First-principles data

TASK run on TaNb2Se6H3 (Cm, No. 8) finished: hole effective mass (harmonic mean over directions) = 0.878 m₀
HSE06 hybrid DFT run on Rb2CaZnF6 (Fm-3m, No. 225) finished: cell volume per atom = 15.9 Å³ per atom
r2SCAN meta-GGA run on CsVAs2 (Fd-3m) finished: DOS near E_F (about ±0.2 eV) = 0.509 states/eV per atom
rVV10 run on BiRhI6 (C2), -0.75% uniaxial strain along [100] finished: lowest optical phonon frequency at Γ (imaginary shown as negative) = 20.36 cm-1
LDA (VWN) run on TiPtSi (F-43m, No. 216), at 6 gigapascals finished: calculated energy band gap = 0.89 eV
vdW-DF2 run on SrAg2Se2 (P-3m1, No. 164) finished: C13 = 28.96 GPa, C33 = 64.24 GPa, C44 = 8.30 GPa, Poisson's ratio (Voigt–Reuss–Hill average) = 0.357, longitudinal sound velocity v_l (polycrystalline) = 3.245 km/s, transverse wave speed c_T in a polycrystalline solid = 1.532 km/s
DFT-LDA run on ordered Sn0.25Ge0.75S0.5Se0.5 (R3m, No. 160) finished: cell volume per atom = 21.2 Å³ per atom
r2SCAN+SOC run on GeSiC (P3m1, No. 156) finished: cell volume per atom = 14.0 Å³ per atom
r2SCAN meta-GGA run on ordered BeCdS1.5Te0.5 (R3m, No. 160) finished: cell volume per atom = 21.9 Å³ per atom
HSE06 hybrid DFT run on B3NP2 (Imm2, No. 44), under uniaxial strain of +3% in the [010] direction finished: calculated energy band gap = 1.43 eV
HSEsol run on Hf2NbC2 (R-3m) finished: DOS near E_F (about ±0.2 eV) = 0.586 states/eV per atom
r2SCAN+rVV10 run on Sr2Mg4Bi3Sb (Amm2) (remark: doubtful) finished: average electron effective mass = 0.29 m₀
r2SCAN+D4+SOC run on BaLu2ZnSe5 (I4/mcm, No. 140) finished: calculated energy band gap = 0.99 eV
HSE06 hybrid DFT run on ordered ZnS0.8Te0.2 (R3m, No. 160), at 3 gigapascals finished: lowest optical phonon frequency at Γ (imaginary shown as negative) = 36.28 cm-1
PET-OMat-S+D3(BJ) (machine-learned potential) run on ordered Ba0.5Ca0.5Te (P4/mmm, No. 123) finished: cell volume per atom = 37.6 Å³ per atom
rVV10 run on TlNbOBr4 (C2, No. 5), at 4 gigapascals (remark: without LO-TO splitting) finished: maximum zone-center phonon frequency (no LO-TO splitting) = 600 cm-1